Computed values

[r2SCAN molecular dynamics] Ru(0001) without adsorbates, one impact of a neutral 50 eV Ar atom, 0° off normal, aimed 0.1 Å from the center of the most open top-layer hollow, initial line of flight 1.46 and 1.58 Å from two top Ru atoms, T_sub = 0 K, depth w.r.t. the uppermost host atom (+ below, − above) (remark: one trajectory, not a mean): nearest-neighbor distance of the projectile at t = 0.8 fs = 4.14 Å, nearest-neighbor distance of the projectile at t = 5 fs = 3.54 Å, nearest-neighbor distance of the projectile at t = 9.2 fs = 2.96 Å, nearest-neighbor distance of the projectile at t = 13.4 fs = 2.42 Å, nearest-neighbor distance of the projectile at t = 17.8 fs = 1.95 Å, nearest-neighbor distance of the projectile at t = 22.6 fs = 1.64 Å
[r2SCAN on r2SCAN+rVV10 geometries] surface-hydroxylated m-HfO2(-111) (2.3 OH_t and 2.3 OH_br per nm²), O atom (bonded to C; O-C 1.15 Å) of intact adsorbed Cr(CO)6, at a coverage of 0.76/nm² (remark: a bond of the surface opens): net Bader charge of the oxygen atom in the ground state = -1.15 e, Q_Bader of O (final state, incl. core-hole charge) = -0.68 e, ΔN_Bader of the adsorbate (core-hole state minus ground state, overestimates charge transfer) = 0.16
[HSE06 (partly with r2SCAN force constants) + T-matrix] hexagonal GaN, Ga-site Ce, in the q = +1 charge state (remark: not checked against measurements; the defect's scattering is probably a little low; a charged defect's resonance can depend on the cell's size): first (lowest) phonon-scattering resonance frequency, from phase shifts, whether sharp or broad = 2.4 THz
[ωB97M-V/SMD//B3LYP-D4] Si–Sn oxidation reaction between HO2⁻ and the SiH2(OH)–SnH3 molecular cluster model of SiGeSn in aqueous solution, 3 additional explicit water molecules, 1 M etchant, stepwise oxidation (remark: this method missed its lab check): ΔG‡(25 °C, largest rise from reactants or any earlier minimum) = 31.7 kJ mol⁻¹, log10(k_Eyring/s⁻¹) per bond at 25 °C with 1 mol/L etchant = 7.2, decimal logarithm of the second-order Eyring rate coefficient per bond in dm³ mol⁻¹ s⁻¹ at 25 °C and infinite dilution = 9.6
[detailed balance with unit sticking on optB88-vdW//rev-vdW-DF2] adsorbed AlFI2 on the Al-terminated ZrAl3(110) slab in the D0₂₃ structure (remark: the same calculation in rev-vdW-DF2 missed its lab check on binding energies): log10(k_d/s⁻¹) for desorption at 200 °C = -9.4, log10(k_d/s⁻¹) for desorption at 300 °C = -4.7, log10(k_d/s⁻¹) for desorption at 400 °C = -1.5
[r2SCAN+rVV10 on rescaled r2SCAN geometries] Ti2N in P42/mnm, S bound to the N vacancy, S coordinated by 6 Ti, vacancy formation energy included, S from H2S releasing H2, removed N referenced to elemental N (remark: not checked against measurements): heat of solution without zero-point correction = 2.62 eV, ZPE-corrected solution energy (ZPE from r2SCAN) = 2.57 eV
[DFT (r2SCAN)] amorphous form of Ga2O3, O atom (bonded to 3 Ga; 3.06 Å from the defect) (the higher in shift of 2 such) at an O vacancy with one H 3.0 Å away (charge -1; as H on metal; the missing O was bonded to 3 Ga; the metals nearest to the vacant site are Ga at 1.5 Å, Ga at 1.8 Å, Ga at 2.3 Å, Ga at 3.2 Å and Ga at 3.5 Å) (remark: not checked against measurements; a learned potential made the glass; metals trap two of the electrons; without the cell's charged background, about 0.2 eV higher per unit of positive charge; with the core hole its sign may differ): initial-state ΔBE(O 1s) vs. the O mean in the defect-free film = -0.02 eV, initial-state O 1s core-level shift (CLS) from the same atom's binding energy in the pristine structure = -0.39 eV
[LAK on r2SCAN geometries] amorphous indium zinc oxide with an atomic In:Zn ratio of 1:3, O atom (bonded to 1 In and 3 Zn; 3.53 Å from the defect) at an O vacancy (charge +2; the missing O was bonded to 1 In and 3 Zn; nearest metals Zn at 2.3 Å, Zn at 2.3 Å, Zn at 2.5 Å, In at 2.5 Å and Zn at 3.1 Å) (remark: such values missed their lab check; a learned potential made the glass; includes a lasting rearrangement of the glass): C_Q (e²qQ/h) of ¹⁷O = -2.86 MHz